## V_Ge near the HfO2/Ge(001) interface, in Ge, d = 1.8 Å from interface 1 (top Ge(001) face/HfO2), site CN = 4 (Ge)
HSE06 results
remark: one site in one model; one charge is only metastable; the defect moves or rebonds away from this site; includes a wider rearrangement of the stack; not converged with the cell's size; this method missed its lab check; includes rebonding
ΔQ (+2/-2): 32.2 amu^½ Å

## amorphous In-Ga oxide (In:Ga = 2:1), O atom (bonded to 2 In and 1 Ga; 3.29 Å from the defect) at an O vacancy holding one H (charge -1; as H on metal; the missing O was bonded to 2 In and 1 Ga; nearest metals In at 1.6 Å, Ga at 1.8 Å, In at 2.2 Å, In at 3.5 Å and In at 3.5 Å)
r2SCAN results
remark: such values missed their lab check; a learned potential made the glass; it may ionize in a larger cell; metals trap two of the electrons, and in HSE06 such forms are almost never as stable as charge +1
C_Q(¹⁷O): 5.46 MHz
asymmetry parameter η of the electric field gradient tensor: 0.86

## O(2×2)/Ru(0001) surface with hcp-site O at 1/4 ML coverage, surface Ru atom (bonded to O and 9 Ru, and to Cl of the adsorbate; 1.1 Å below the adsorbate-free surface's top heavy atom; one of 2 alike) beside intact adsorbed WCl5, adsorption density 0.99 nm⁻²
r2SCAN+rVV10 results
length of the Ru–O bond: 2.02 angstrom
shortest Ru–Ru bond: 2.57 angstrom
longest Ru-Ru bond distance: 2.85 angstrom
d(Ru–Cl_ads): 2.46 angstrom

## wet chemical oxidation of the Si-Si bond in silicon (cluster model SiHF2-SiH3) by aqueous ClO⁻, 1 M etchant, +3 explicit H2O, multi-step oxidation
LC-ωPBE-D3(BJ)/SMD//B3LYP-D4 results
remark: this method missed its lab check; the change with temperature is unreliable; another path, with a much lower barrier, may be taken instead; a deeper minimum may come first, from which it would be higher; rough, as its top isn't a saddle; only the oxidant's O transfer was searched, and its Cl transfer may be much faster
log10(k_Eyring/s⁻¹) per bond at 80 °C with 1 mol/L etchant: 5.6

## the reaction Si2Cl6* → 2 SiCl3* on Co/Si-terminated CoSi(100) precovered with 0.6 iPr-dad per nm², 1.56 nm² cell, iPr-dad: 1,4-diisopropyl-1,4-diazabutadiene
r2SCAN+rVV10//rev-vdW-DF2 results
remark: the same calculation in rev-vdW-DF2 missed its lab check on clean surfaces' barriers; the saddle is mainly another motion than the bond's breaking; the slab's lower magnetic state isn't used; the clean surface's cell may differ in width; further bonds break past the saddle
ΔΔE_TS (covered − clean, each vs. gas phase): 0.18 eV

## ordered Mg0.125Zn0.875Se in F-43m, Ta(Zn), ordered compound, not a random alloy, Wyckoff site 4b, 4 × Se at d_avg = 2.47 Å
r2SCAN with HSE06 band edges results
ZPL position for electron capture by a center of charge +2: 1.56 eV
dFC (electron capture, initial charge state +2): 0.26 eV
average phonon energy for electron capture in charge state +2: 23 meV
lower limit on the Huang–Rhys factor for electron capture by a center of charge +2: 11.2
classical ΔEb for nonradiative electron capture at charge +2: 1.66 eV
emission bandwidth at room temperature for electron capture by a center of charge +2: 0.28 eV

## polar orthorhombic hafnium oxide in Pca21, In(Hf), total spin moment of 1 μB in the 0 charge state and 0 μB in the -1 charge state
HSE06 results
remark: the same atoms are lower as another defect; such energies were too low in their lab check
photon energy of vertical emission on electron capture at charge 0, if radiative: 4.01 eV
vertical photoionization energy for hole emission from charge state 0: 2.08 eV

## a-InGaZnO4 terminated by OH at an areal density of 6.9 nm⁻², band of the W-O stretch of OH bonded to Ga and W (one mode per cell) at the reacting site after the step O-WF5* + H2O → O-WF4(OH)* + HF (earlier: WF6 binds at O-H and loses F as HF), in-plane cell area of 1.2 nm²
PBEsol results
remark: not checked against measurements; one small patch, and a learned potential made the glass; the product may have lower forms; rough, from few k-points
in-plane IR intensity per cell (x + y): 45 km/mol

## interstitial H atom near the interface of Si3N4 with GaN(1-100), 3.4 Å inside a-Si3N4 from interface 2, coordinated by 1 N (q = +1) or 1 Si (q = -1)
r2SCAN results
remark: one site in one model; one charge is only metastable; the H stays a proton, with its electrons on the stack's own atoms; not converged with the cell's size; the same calculation in HSE06 missed its lab check
Et − Ev (+1/0), GaN: 4.96 eV

## bare (0001) surface of α-Al2O3, reaction AlCl3(CO)* + CO(g) → AlCl3(CO)2* at a top Al atom (originally bonded to 3 O), surface area of 1.37 nm² per cell
RPBE//r2SCAN+rVV10 results
remark: not checked against measurements; a state may be metastable; the last uptake includes an O atom's return to its site
ΔE of ligand uptake: 0.65 eV

## amorphous Si2N2O terminated with 1.7 NH2, 3.4 OH and 3.4 NH groups per nm², etch step (*N)(*O)2Si(NH2) + HCl(g) → (*O)2SiCl(NH2) + *NH (HCl breaking the Si-N back bond), Si site with initial bond lengths Si-O 1.63, 1.64 Å and Si-N 1.71, 1.72 Å, breaking the 1.72 Å bond, 1.18 nm² cell
r2SCAN+rVV10 results
remark: this method missed its lab check on barriers; a proton is already shared or passed in the adsorbed state; its edge-sharing tetrahedra may be unusually reactive; one patch of a glass that a learned potential made; one site of one small amorphous model; the surface is metastable, as it has a lower form
activation energy from the adsorbed state: 1.37 eV

## platinum interstitial in amorphous Al2O3, EF halfway between the valence and conduction band edges
DD-PBE0 on r2SCAN geometries results
remark: not checked against measurements; a learned potential made the glass
ground-state charge state: 0.00 e

## sodium interstitial in amorphous HfSiO4, charge: +1, configurational average over supercells
DD-PBE0 on r2SCAN geometries results
remark: not checked against measurements; a learned potential made the glass; a lower path may be missing
overall barrier to travel 10 Å from the most stable position: 1.54 eV

## V_N near the Al2SiO5/GaN(0001) interface, 6.1 Å into the GaN from interface 2 (N-face (000-1) GaN against Al2SiO5), site bonded to 4 Ga
r2SCAN results
remark: one site in one model; not converged with the cell's size; an unsure charge correction; the same calculation in HSE06 missed its lab check
spacing of the (q/q−1) and (q+1/q) charge transition levels, U_eff = ε(q/q−1) − ε(q+1/q), at q = +2: -0.19 eV

## H-terminated Si(110) (initially one H per surface Si) with 4.8 H atoms per nm² replaced by F, recoil ejection of SiF from the surface, single trajectory, recoil energy 9.502 eV, whole SiF group kicked along the outward surface normal, 3 Si–Si bonds to the surface, group's Si atom 1.29 Å below the topmost atom, 1.25 nm² cell, 0 K
r2SCAN molecular dynamics results
local moment μ(SiF) (within atomic spheres, t = 8.55 fs): 0.00 μB
local moment μ(SiF) (within atomic spheres, t = 17.49 fs): 0.00 μB
local moment μ(SiF) (within atomic spheres, t = 27.99 fs): 0.00 μB
local moment μ(SiF) (within atomic spheres, t = 41.49 fs): 0.15 μB
local moment μ(SiF) (within atomic spheres, t = 56.49 fs): 0.07 μB
local moment μ(SiF) (within atomic spheres, t = 75.99 fs): 0.08 μB

## β-silicon nitride, (H(i) + Al(Si)) complex, N↑ − N↓ equivalent to 0 μB at q = 0 and 1 μB at q = -1, higher-lying local minimum at q = 0
r2SCAN results
remark: a lower electronic state was found; one charge is never the lowest (negative U); such values missed their lab check
relaxation energy in charge state 0, from the equilibrium geometry of charge state -1: 4.10 eV